First-principles data

When a surface Zr atom (bonded to 6 O, and to Cl of the adsorbate; 0.9 Å below the adsorbate-free surface's top heavy atom) beside the adsorbed product of the step MoO2Cl2 → MoO2Cl* + Cl* on pristine monoclinic ZrO2(-111) (adsorption density 0.75 nm⁻²) is calculated with HSE06 ΔSCF on r²SCAN+rVV10 geometries (remark: its lab check passed, but had no case like this; the product may have lower forms; less sure for a transition metal in a compound), the zirconium 3d5/2 core-electron binding energy shift (ΔCEBE) from the same level in the substrate is 0.44 eV.